Simulation summary

sodium lutetium tetrafluoride (NaLuF₄) [P3] | r²SCAN | static dielectric constant: 8.9
SrAl₂O₇B₂ [R32] | PBE0 | static dielectric constant: 5.2
GeWO₄ [P4̄2₁m] | r²SCANh | static dielectric constant: 20.3
ScKSiS₄ [C2/m] | HSEsol | static dielectric constant: 9.7